Calculated properties

SrZrO₃ in the perovskite structure with 1 H_i and 1 Zr-site Al per 8 f.u. (lowest-energy configuration found, zero stress, space group P1, pseudocubic axes a ≤ b ≤ c, single-domain response at 0 K and constant strain) was studied in r2SCAN+rVV10 with PBEsol's Born charges and ε∞ (remark: not checked against measurements; the cell is polar, so this may be a frozen ferroelectric's response), where its εr along c between E = −1 and +1 MV/cm equals 37.3, its polarization change ΔP from 0 to 1 MV/cm along the stiffer of the ±c directions equals 3.21 μC cm⁻², its Wst at 1 MV/cm (along c, stiffer sense) equals 1.59 J/cm³, its P_ind (1 MV/cm, c axis, softer polarity) equals 3.23 μC cm⁻² and its energy storage density at 1 MV/cm in the softer direction along the c axis equals 1.61 J/cm³. Within r2SCAN+rVV10, the band of the bend of CH bonded to two C and O (the higher in wavenumber of 2 such; one mode per cell) at the reacting site after the step AlMe2(OiPr) → AlMe(OiPr)* + Me* on adsorbate-free Mo(110) (cell area 1.1 nm²) (remark: not checked against measurements; the product may have lower forms) is found to have an infrared band strength per cell for out-of-plane polarisation of 5.0 km/mol. thermal ALD of CoSi₂ on Si-terminated CoSi₂(111) using Co₂(CO)₈ and then SiH₄ (doses: 10 Pa for 2 s then 100 Pa for 10 s, with 5 s purges) was studied in a mean-field microkinetic model on RPBE//rev-vdW-DF2 (worse than guessing on published processes) (remark: this model missed its lab check; growth from the precursor alone may be false; the model has no sink for the precursor's carbon, so any that stays limits growth; no growth of CoSi2; that may be false, as this functional puts deposition too far uphill), where its net Si gain per ALD cycle at a substrate temperature of 200 °C equals 0.0072 atoms/nm². GaAs(110) + 5.9 F/nm² (adsorbed on the bare surface) (1.35 nm² surface cell) was studied in rev-vdW-DF2//r2SCAN+rVV10 (remark: a rebuilt layer, which a real surface needn't reach; r2SCAN+rVV10 missed its lab check on level shifts), where its ΔE_vac vs. the unmodified surface (referenced to the potential deep in the slab) equals 1.61 eV.